Simulation summary

DFT-r2SCAN predicts that interstitial H in antiferrodistortive SrTiO3 (charge +1, atom: Sr with 1 H at 2.43 Å and 12 O at 2.57 to 3.03 Å, 2.4 Å from the defect) has a net Bader charge on Sr in the ground state of 1.62 e and a Sr Bader charge variation ΔQ with respect to the perfect lattice of -0.01 e.

RPBE predicts that Cu2Al3 (P-3m1) (remark: not checked against measurements) has a Schottky defect formation energy per formula unit, non-interacting defects of 1.28 eV, an antisite pair formation energy (non-interacting defects) of 1.35 eV, a copper vacancy-interstitial pair formation energy, defects far apart of 0.51 eV and an aluminum vacancy-interstitial pair formation energy, defects far apart of 1.48 eV.

DFT-HSE06 gives F on the O site complexed with a N vacancy in sinoite (Si2N2O) (charge +1, spin 1/2, about C1 symmetry, nucleus: N with 3 Si at 1.70 to 1.71 Å, 1.7 Å from the atom with the most spin) (remark: this charge is never the stable one) a local p-channel spin population (PAW-sphere projection) of 0.025 electrons.

r2SCAN+rVV10 predicts that the reaction Si2Cl6 → Si2Cl5* + Cl* at a full inhibitor layer of butanethiol (bound by BuSH → C4H9S* + ½ H2; 6.1 per nm²), less one molecule per cell, on clean Cu(111) surface (cell footprint 1.48 nm²) (remark: the inhibitors move aside, over an unknown barrier) has a reacting Si-Cl distance at the transition state (shorter of two) of 2.06 angstrom, a reacting Si-Cl distance at the transition state (longer of two) of 2.22 angstrom, a reacting Si-Cu distance at the transition state of 2.71 angstrom and a reacting Cl-Cu distance at the transition state of 3.05 angstrom.

r2SCAN+rVV10 on r2SCAN geometries gives brittle cleavage parallel to the (100) crystallographic plane of Au-Al compound AuAl2 (Fm-3m) (fluorite-type structure, with a stepped cut in a cell of 4.25 × 8.49 Å) (remark: not checked against measurements) a relaxed work of separation W_sep for the lowest-energy structure found with r2SCAN (both surfaces combined) of 3.51 J/m².

RPBE on r2SCAN geometries predicts that interstitial Co in tungsten carbide (W2C) (P-31m) (remark: not checked against measurements) has a dissolution energy of Co, referenced to bulk Co of 2.61 eV.

DFT-r2SCAN gives an O atom (neighbours Zn at 2.00 Å (which has 5 O), Zn at 2.00 Å (4 O), Zn at 2.07 Å (4 O), In at 2.12 Å (3 O); 4.07 Å from the defect) at an O vacancy holding one H (charge 0; as H on metal; the missing O was bonded to 2 In and 2 Zn; nearest metals Zn at 1.9 Å, Zn at 2.1 Å, In at 2.1 Å, In at 2.3 Å and In at 3.7 Å) in amorphous In-Ga-Zn oxide (In:Ga:Zn = 5:1:6) (remark: a learned potential made the glass; this form is never the stable one in HSE06) a s-projected atomic spin population (PAW sphere) of 0.002 electrons and a l = 1 projected spin population in the atom's PAW augmentation sphere of 0.070 electrons.

r2SCAN+rVV10 on rescaled PBEsol geometries gives the (2 1 -1) surface of WSi2 (C11b structure, unreconstructed, vicinal to (110), third lowest-energy edge termination in PBEsol at midway chemical potentials, whose least coordinated atom is W with 5 neighbours, with 1 fewer Si atom per period than the crystal and its terraces would have) (remark: not checked against measurements) a work function of 3.80 eV.

r2SCAN+rVV10 predicts that Au_6 on clean β-Si3N4(0001) (most favorable lying-down configuration) (remark: the surface is metastable, as it has a lower form; the flat form isn't level) has a shortest Au-Au distance in the cluster of 2.64 angstrom, a shortest bond length to surface N of 2.09 angstrom, a cluster net charge from Bader analysis of -1.05 e, a net spin magnetisation of the cluster by Hirshfeld partitioning of 0.0 Bohr magnetons and an adhesion energy relative to the free cluster frozen in its supported geometry (positive = bound) of 11.91 eV.

rev-vdW-DF2 predicts that the IrAl(110) slab with one S atom substituted at the Ir site 0.3 Å below its Al/Ir-terminated surface (S moves off-site on relaxation) (remark: this method missed its lab check on pure metals; metastable, as the impurity lies lower away from the site) has a S_Ir defect formation energy with chemical potentials from gas-phase H2S minus H2 for S and the elemental solid for Ir of -0.10 eV and an E_seg (vs. equivalent site 4.4 Å deep, negative when this site is preferred) of -3.62 eV.

DFT-HSE06 gives Zr on Si's site next to interstitial H in alpha-quartz SiO2 (P3221) (charge 0, spin 1/2, about C1 symmetry, nucleus: Si with 4 O at 1.61 to 1.67 Å, 3.14 Å from the atom with the most spin) (remark: this charge is never the stable one; the isotropic part lacks core polarization) a ²⁹Si HFC Axx (principal value of smallest magnitude) of -7.04 MHz, an intermediate-magnitude principal value of the ²⁹Si hyperfine tensor of -7.31 MHz and a largest-magnitude principal value of the ²⁹Si hyperfine tensor of -20.3 MHz.

B3LYP-D4/C-PCM with 12 explicit outer waters gives [Fe(NH3)5(H2O)]³⁺(aq) (octahedral, one unpaired electron) a mean coordination bond length ⟨Fe–NH3⟩ of 2.001 angstrom, a mean Fe–O(H2O) bond length of 1.964 angstrom, a total number of HBs donated to the outer solvating waters of 10 and a number of hydrogen bonds accepted from outer-sphere water molecules of 0.00.

DFT-r2SCAN gives the HfN (B1) Σ17[001](410) STGB (remark: not checked against measurements) a work of separation into two free surfaces of 1.97 J/m².

B2GP-PLYP-D3(BJ)//ωB97X-D3(BJ) gives the gas-phase dissociative electron attachment e⁻ + VO(OH)2 → V(OH)2⁻ + O (remark: not checked against measurements; a ground state's spin is unsure) a thermochemical threshold at 0 K of 6.20 eV.

RPBE + harmonic transition-state theory on rescaled r2SCAN geometries and vibrations predicts that C migration by the interstitial mechanism in Ni2Si (Pnma) (in the fastest direction, along [010]) (remark: not checked against measurements) has a log10 of the diffusion coefficient in m²/s at 100 °C of -17.3, a log10 of the diffusion coefficient in m²/s at 400 °C of -12.4, a log10 of the diffusion coefficient in m²/s at 800 °C of -10.0, an Arrhenius activation energy Ea of diffusion at 400 °C of 0.83 eV and a log₁₀[D₀/(m² s⁻¹)] at 400 °C of -6.2.

PBEsol on HSE06 geometries gives F on C's site next to interstitial N in 4H-SiC (P63mc) (4H polytype, charge +1, spin 1/2, on the hexagonal site of C, about Cs symmetry) (remark: a lower, rearranged state exists) a total spin population on the C atoms of 0.32 electrons, a total spin population on the F atoms of 0.08 electrons, a total spin population on the N atoms of 0.54 electrons and a total spin population on the Si atoms of 0.06 electrons.

HSE06 (partly with r2SCAN force constants) + T-matrix and Boltzmann transport predicts that Ga on the Si site in zincblende GeSi (modeled as ordered, q = -1 defects at 1E20/cm³, no phonon scattering by electrons or holes) (remark: the same calculation in r2SCAN missed its lab check on dopants that give free carriers; the real, disordered material conducts heat much less well) has an average defect scattering rate of 0.5 THz phonons from the force-constant difference alone of 0.0016 ns⁻¹, an average defect scattering rate of 1 THz phonons from the force-constant difference alone of 0.025 ns⁻¹, an average defect scattering rate of 1.5 THz phonons from the force-constant difference alone of 0.15 ns⁻¹, an average defect scattering rate of 2 THz phonons from the force-constant difference alone of 0.72 ns⁻¹, an average defect scattering rate of 3 THz phonons from the force-constant difference alone of 22 ns⁻¹ and an average defect scattering rate of 4 THz phonons from the force-constant difference alone of 15 ns⁻¹.

PBEsol on HSE06 geometries gives C on the O site in m-HfO2 (charge +1, spin 1/2, on the O site with 3 Hf at a mean 2.08 Å, about C1 symmetry, nucleus: O with 3 Hf at 2.04 to 2.10 Å, 2.76 Å from the atom with the most spin) an isotropic ¹⁷O HFCC of -9.41 MHz, an anisotropic ¹⁷O hyperfine coupling constant b (A∥ = a + 2b) of -4.83 MHz and a N↑ − N↓ in the atom's Voronoi cell of 0.033 electrons.

DFT-r2SCAN gives Si substituting for Hf in a TaN(001)/monoclinic HfO2(001)/TaN(001) stack (at interface 1, 2.5 Å away from the last atomic plane of the electrode, bonded to 1×N and 6×O, 7.5×10¹³ cm⁻²) (remark: one site in one model) a Bader electrons gained by the electrode from the defect of 0.15, a shortest bond length of the Si atom, to O of 1.65 angstrom and a Bader effective charge of the Si atom (negative = electrons gained) of 3.21 e.

optB88-vdW//rev-vdW-DF2 predicts that Mo((CH3)3CN)2(HN(CH3)2)(NH) adsorbed on Mo/N-terminated β-Mo2N(001) (remark: the same calculation in rev-vdW-DF2 missed its lab check) has a formation energy referenced to solid Mo and gas-phase CH4, NH3 and H2 of 3.60 eV.

rev-vdW-DF2 predicts that an ordered monolayer of the thiol C6H5F9S (R-SH → RS* + ½ H2, R = 1H,1H,2H,2H-perfluorohexyl) on bare Mo(110) surface (2.38 molecules/nm², 1 per cell) has a no. of gauche bonds in tails of 0 per cell, an average number of bonds to the surface of 3 per molecule and an average length of the bonds between the molecule's sulfur and surface molybdenum of 2.44 angstrom.

DFT-r2SCAN predicts that an O atom (bonded to 1 In, 2 Ga and 1 Zn; 2.82 Å from the defect) at an O vacancy (charge 0; the missing O was bonded to 2 In, 1 Ga and 1 Zn; nearest metals Zn at 1.7 Å, Ga at 1.7 Å, In at 2.6 Å, In at 3.0 Å and In at 3.7 Å) in In-Ga-Zn oxide (amorphous, 3:2:1 metal atomic ratio) (remark: such values missed their lab check; a learned potential made the glass) has a ¹⁷O NMR quadrupolar coupling parameter C_Q of 1.90 MHz and an asymmetry ηQ of the quadrupole coupling tensor of 0.52.

DFT-HSE06 predicts that Sb on the Mg site in tetragonal MgF2 (remark: a charge may not be stable; the host's gap may be too narrow) has a trap level Et − Ev (+2/+3) of 2.08 eV, a trap depth Ec − Et (+2/+3) of 7.38 eV, a trap level Et − Ev (+1/+2) of 2.12 eV and a trap depth Ec − Et (+1/+2) of 7.34 eV.

HSE06 on r2SCAN geometries gives an O atom (bonded to 2 Ga and 1 Zn; 2.23 Å from the defect) at interstitial H (charge -1; as a hydroxyl; nearest metals Zn at 2.3 Å, Zn at 2.5 Å, Zn at 2.6 Å, In at 2.7 Å and Ga at 3.3 Å) in amorphous InGaZnO4 (remark: such values missed their lab check; a learned potential made the glass; it may ionize in a larger cell; metals trap two of the electrons, and in HSE06 such forms are almost never as stable as charge +1) a ¹⁷O NMR quadrupolar coupling parameter C_Q of 4.64 MHz.

harmonic transition-state theory on RPBE//rev-vdW-DF2 gives Cl atom transfer from adsorbed SiHCl to the Si-terminated CoSi2(111) surface, leaving SiH* (remark: the barrier may be too low, as DFT didn't follow the whole path) a 200 °C forward rate constant, log10(k/s⁻¹) of 3.3, a 300 °C forward rate constant, log10(k/s⁻¹) of 5.0, a 400 °C forward rate constant, log10(k/s⁻¹) of 6.1 and a log10 of the reverse rate constant in s⁻¹ at 300 °C, per site at unit coverages of 6.0.

DFT-PBEsol predicts that Ge (Fd-3m) (under [100] uniaxial tensile stress) has a true stress at 15% tensile strain of 12.2 GPa, a true stress at 17.5% tensile strain of 13.5 GPa, a true stress at 20% tensile strain of 14.5 GPa, a true stress at 22.5% tensile strain of 15.3 GPa, a true stress at 23.7% tensile strain of 15.4 GPa and a true stress at 25% tensile strain of 15.3 GPa.

rev-vdW-DF2 gives CCHCHCHCCHC adsorbed on the Ir (111) facet a shortest C-Ir distance (adsorbate C, surface Ir) of 1.98 angstrom and a max. C-C bond length (adsorbate) of 1.47 angstrom.

HISS predicts that an O monovacancy near the interface of Al2O3-capped, As-terminated In0.5Ga0.5As(001) (2.8 Å into the amorphous Al2O3 from interface 1, the upper As-terminated (001) face of In0.5Ga0.5As against Al2O3, at a site bonded to 3 Al) (remark: one site in one model; shallow levels aren't counted) has a stable charge from the valence band maximum to the conduction band minimum of In0.5Ga0.5As of 0.00 e.

r2SCAN+rVV10 gives a lone Al atom on free-standing graphene with a 4-vacancy cluster comprising one C site and its three adjacent sites (at its landing site) (remark: this method missed its lab check) an absolute out-of-plane displacement from the sheet mid-plane of 2.07 angstrom.

optB88-vdW//rev-vdW-DF2 predicts that Pt(PF3)4 adsorbed on Si-terminated PtSi(011) (axes b < a < c) (remark: the same calculation in rev-vdW-DF2 missed its lab check) has an adsorption energy, with more negative values meaning stronger binding of -0.73 eV and a formation energy referenced to solid Pt and gas-phase HF, PH3 and H2 of -8.51 eV.

r2SCAN+rVV10 predicts that a surface Ga atom (bonded to 3 N and F; 1.8 Å below the surface's top heavy atom; one of 6 alike) of GaN(0001) with 3/4 ML of F (1 ML = one per top-layer Ga atom) (remark: the slab has an unscreened polarization field) has a minimum bond distance r_min(Ga–N) of 1.91 angstrom, a longest Ga–N bond of 1.95 angstrom and an internuclear distance of the gallium-fluorine bond of 1.95 angstrom.

rev-vdW-DF2 gives the elementary step SiH2Br* → SiHBr* + H* over the silicon-terminated (021) facet of C49-phase TiSi2 (axis convention a < c < b) (remark: the barrier may be too low, as DFT didn't follow the whole path) a length of the breaking Si-H bond in the transition state of 2.21 angstrom, a magnitude of the imaginary frequency at the transition state in the rigid-slab approximation of 310 1/cm, a net adsorbate charge at the transition state from Bader analysis of -0.71 e and a change in forward activation energy on including zero-point energy of -0.08 eV.